{"compound": "Y₂Sc₂Si₂O₉F", "space_group": "P1, triclinic", "system": "middle dopant pair", "method": "HSE03", "calculated largest spacing between adjacent energy levels near the Fermi level [eV]": 4.966, "calculated energy gap between occupied and unoccupied states [eV]": 0.508, "total magnetization of the cell [μ_B]": 2, "maximum atom-resolved spin moment [μ_B]": 0.365}
{"compound": "Ba2SrTi3O9", "space_group": "Amm2", "method": "PBE", "calculated largest spacing between adjacent energy levels near the Fermi level [eV]": 1.968, "calculated energy gap between occupied and unoccupied states [eV]": 1.968}